First-principles data

We ran RPBE//rev-vdW-DF2 on CH4(a) → CH3(a) + H(a) on the Ir(100) facet (remark: the reactant is unbound in this method, so this means little) and found that its forward barrier Ea,fwd, referenced to the adsorbed reactant is 0.64 eV.